First-principles data

According to r2SCAN+rVV10, RbCdAs (Pnma) has a magnetic moment of 0.00 μB per atom. At the r2SCAN+rVV10 level, HgNb2O6 (Pbcn) shows a magnetic moment of 0.00 μB per atom. At the r2SCAN+rVV10 level, LaWO$_{5}$ (P-1) (remark: the magnetic order is undecided) shows a magnetic moment of 0.07 μB per atom. According to r2SCAN meta-GGA, Ba3Sc2N4 (C2/c) has a magnetic moment of 0.00 μB per atom.